PBE gives ordered AgGaS1.5Te0.25Se0.25 (space group P1, No. 1) a formation energy of -0.46 eV/atom.
PBEsol gives substitutional C on the N site (site 1 of 4) in ordered Ga0.75Al0.25N (space group Pm, No. 6) (12.5% C substitution) (remark: doubtful: the moment doesn't fit the electron count, so bands are partly filled on this k-mesh) a M_tot per cell of 0.544 Bohr magnetons and a maximum local spin moment of 0.148 Bohr magnetons.